Simulation summary

Within PBE, Sc3C2Cl (space group P-3m1) is found to have an electron band mass of 0.33 m₀.

LiAlTe2 (space group R3m, #160) was studied in rev-vdW-DF2 (remark: doubtful: the gap is so narrow that the bands may be inverted), where its electron band mass equals 0.13 m₀.

Cs2RbInF6 (space group Fm-3m, #225) (-4.5% uniaxial strain along [111], other dimensions held) was studied in PBE+D3(BJ), where its electron band mass equals 0.51 m₀.

TiSiN2O (space group P2_1, #4) was studied in PBE (remark: doubtful), where its electron band mass equals 3.80 m₀.

BAl5N5P (space group P3m1, #156) (+2.4% uniaxial strain along [0001], other dimensions held) was studied in LDA (remark: doubtful), where its electron band mass equals 0.65 m₀.

Within PBE, GaAlP2 (space group P-4m2) (+1% biaxial strain in the (001) plane) (remark: doubtful) is found to have an electron band mass of 0.29 m₀.

MgPb2S2Se (space group Imm2, #44) was studied in PBE+D3(BJ), where its electron band mass equals 0.22 m₀.

CdZnW2O8 (space group P2) (+1.5% biaxial strain in the (100) plane) was studied in PBEsol (remark: doubtful), where its electron band mass equals 1.98 m₀.